Crystal	System	Functional	Result
gas-phase reaction Ge(iPr-fmd)2 → Ge(iPr-fmd) + iPr-fmd	iPr-fmd: N,N'-diisopropylformamidinato	PBE0-D3(BJ)	min. d(Ge-N) to the dissociating ligand, reactant structure 1.948 Å; longest Ge–N distance to the leaving group in the reactant 2.551 Å; total WMBO to the leaving ligand 0.93; relaxed bond stiffness (inverse compliance) of the bond being cleaved 186 N/m; Bader charge of the leaving ligand in the reactant -0.61 e; electronic dissociation energy with fragments kept at their geometries in the reactant 342 kJ mol⁻¹
the gas-phase reaction GeCl3(iPr-amd) → GeCl3 + iPr-amd	iPr-amd: N,N'-diisopropylacetamidinato	PBE0-D3(BJ)	min. d(Ge-N) to the dissociating ligand, reactant structure 1.910 Å; longest Ge–N distance to the leaving group in the reactant 2.084 Å; total WMBO to the leaving ligand 1.08; Bader charge of the leaving ligand in the reactant -0.39 e; electronic dissociation energy with fragments kept at their geometries in the reactant 397 kJ mol⁻¹